First-principles data

1. Mg–Tc pair (neutral atoms, isolated), lowest electronic state found, unrestricted calculation: scalar-relativistic r2SCAN difference between the numbers of majority- and minority-spin electrons at 0.2 Å 1, difference between the numbers of majority- and minority-spin electrons at 0.25 Å 1, difference between the numbers of majority- and minority-spin electrons at 0.3 Å 1, difference between the numbers of majority- and minority-spin electrons at 0.35 Å 1, difference between the numbers of majority- and minority-spin electrons at 0.4 Å 1, difference between the numbers of majority- and minority-spin electrons at 0.45 Å 1
2. cubic calcium fluoride, Ca-site Sc: DD-RSH-CAM (remark: this method missed its lab check on levels) zero-phonon line (ZPL) for hole capture at q = 0 10.41 eV, E_rel (h⁺ capture at q = 0) 2.02 eV, average phonon energy for hole capture in charge state 0 49 meV, lower bound on the Huang–Rhys factor S for hole capture in charge state 0 41.5, classical nonradiative hole-trapping barrier (defect charge 0 before capture) 8.68 eV, luminescence peak if a centre of charge 0 captures a hole radiatively 8.39 eV
3. gaseous SnH(OMe)2, name: hydridodimethoxotin: ωB97M-V without VV10//ωB97X-D3(BJ) μ_tot 1.80 D
4. amorphous-phase In2O3, O atom (of a hydroxyl; neighbours In at 2.27 Å (which has 6 O), In at 2.33 Å (6 O); H at 0.978 Å; 0.98 Å from the defect) at interstitial H (charge +1; as a hydroxyl; nearest metals In at 2.6 Å, In at 2.8 Å, In at 2.9 Å, In at 3.2 Å and In at 3.3 Å), broadening width 1 eV, energies corrected to reproduce the experimental peak in ZnO: LAK with a full core hole on r2SCAN geometries (remark: not checked against measurements; a learned potential made the glass) cross section at the 1st of 2 maxima in the O K-edge NEXAFS spectrum 1.57 Mb, O K-edge absorption cross section at the 2nd of 2 peaks 0.89 Mb
5. freestanding ZrO2 membrane with (001) faces and 6 cation layers, derived from the monoclinic P21/c polymorph, after replacement of 2 O with 2 NH per 27 Å² on each of the two surfaces: r2SCAN+rVV10 (remark: not checked against measurements) average bond length in cation layer 1 from the surface (averaged over both surfaces) 2.088 Å, average bond length in cation layer 2 from the surface (averaged over both surfaces) 2.146 Å, average bond length in cation layer 3 from the surface (averaged over both surfaces) 2.141 Å
6. AlHI adsorbed on the Al/Ir termination of IrAl(110): optB88-vdW//rev-vdW-DF2 (remark: the same calculation in rev-vdW-DF2 missed its lab check; a bond is so stretched that an adsorbate may be little more than its pieces; some starts fell apart, so it may be short-lived) E_f relative to Al(s) and HI(g) -3.43 eV
7. Al–Ba pair (neutral atoms, isolated), lowest electronic state found, positive when Ba carries the partial positive charge: scalar-relativistic r2SCAN net electric dipole at a pair distance of 2 Å 6.74 D, net electric dipole at a pair distance of 2.2 Å 7.11 D, net electric dipole at a pair distance of 2.4 Å 3.14 D, net electric dipole at a pair distance of 2.6 Å 4.28 D
8. wurtzite GaN with O on 12.5% of the anion sites and compensating vacancies on 4.17% of the cation sites, stress-free, Ga46N42O6 cell, single domain: r2SCAN (remark: not checked against measurements) piezoelectric stress coefficient e33 0.75 C/m², piezoelectric stress coefficient e31 -0.41 C/m², piezoelectric stress coefficient e15 -0.29 C/m², e31,eff of a substrate-clamped thin film -0.59 C/m²